{"compound": "ZnGd2O4", "space_group": "C2/m, No. 12", "method": "DFT-HSE06", "calculated largest gap near EF [eV]": 4.528, "calculated E_gap (HOMO-LUMO) [eV]": 4.528, "highest spin moment of any atom [μB]": 6.922}
{"compound": "B2 InPd", "system": "Ga atom occupying a Pd lattice site, sublattice concentration 1/16", "method": "r2SCAN+SOC", "near-Fermi-level density of states (DOS, window half-width ≈ 0.4 eV) [states/eV per atom]": 0.319}
{"compound": "ordered TaW0.5Mo0.5", "space_group": "F-43m, No. 216", "system": "Ag atom occupying a Mo lattice site, sublattice concentration 1/8", "method": "OFR2", "remark": "doubtful: it includes the strain energy of another functional's geometry", "ΔE_sub [eV]": 2.16}
{"compound": "Mg6InGa5", "space_group": "C2/m", "system": "(010) surface, 12.9 Å film", "method": "HSEsol", "vacuum work function [eV]": 3.89}
{"compound": "Pd3Pt3CoAl2", "space_group": "Cm", "method": "DFT-r2SCAN", "remark": "doubtful: the run may have ended in a false, metastable or unconverged electronic or spin state", "formation energy from the elements [eV per atom]": -0.60}
{"compound": "Pd2Li", "space_group": "Fd-3m, No. 227", "system": "neutral Pd monovacancy, 24-atom supercell", "method": "DFT-r2SCAN", "near-Fermi-level density of states (DOS, window half-width ≈ 0.4 eV) [states/eV per atom]": 0.568}
{"compound": "CaF2 (calcium fluoride)", "space_group": "Fm-3m, No. 225", "measured": "refractive index = 1.4 (average value)", "method": "r2SCAN+rVV10", "strong-absorption edge at α = 10 × 10⁴ cm⁻¹ [eV]": 8.806, "reflectance at 589 nm [%]": 3.723, "RI at 589 nm": 1.478, "imaginary refractive index (589 nm)": 0.000, "RI at 193 nm": 1.590, "imaginary refractive index (193 nm)": 0.000}
{"compound": "ScInN2", "space_group": "Pmma", "method": "DFT-PBEsol", "lowest optical phonon frequency at Γ (imaginary shown as negative) [1/cm]": 105.0}
{"compound": "GaMoO4", "space_group": "I41md, No. 109", "method": "PBEsol+DMFT", "largest lasting magnetic moment of any d shell in the paramagnetic regime [μB]": 0.880, "maximum instantaneous local moment of a d shell [μB]": 1.657}
{"compound": "BiMnSe3", "space_group": "P21/m", "system": "(100) surface, 12.0 Å film", "method": "mBEEF", "near-Fermi-level density of states (DOS, window half-width ≈ 0.2 eV) [states/eV per atom]": 0.264, "spin polarization ratio near the Fermi energy [%]": 96.60, "highest spin moment of any atom [μB]": 3.989}
{"compound": "Al4NiSc2Ge2", "space_group": "I4/mmm, No. 139", "method": "PET-OMat-S (machine-learned potential)", "compression modulus [GPa]": 91}
{"compound": "IrTiO4", "space_group": "I41md, No. 109", "method": "DFT-HSE06", "calculated Eg [eV]": 0.00}
{"compound": "PdSe6I2", "space_group": "P-1, No. 2", "system": "sheet, 2L", "method": "HSE06+D3", "ionisation energy [eV]": 6.26}
{"compound": "ZrHf4Se8Te2", "space_group": "P3m1, No. 156", "system": "neutral Se monovacancy (site 5 of 8), pure-element reservoirs, 45-atom supercell", "method": "r2SCAN+D3(BJ)-ATM", "defect formation enthalpy ΔHf [eV]": 3.59}
{"compound": "YSc3In2N6", "space_group": "P3m1", "system": "P substituting for N (site 1 of 6), 1 in 24", "method": "DFT-r2SCAN", "lattice constant a [Å]": 3.304, "unit cell dimension c [Å]": 16.06, "mean dopant-site bond length (CN = 6) [Å]": 2.459, "relative change in mean atomic volume [%]": 2.689}
{"compound": "LaCu3Ga4", "space_group": "P4/mmm", "system": "neutral Cu-on-Ga antisite, 32-atom cell", "method": "r2SCAN+rVV10+SOC", "near-Fermi-level density of states (DOS, window half-width ≈ 0.4 eV) [states/eV per atom]": 0.423}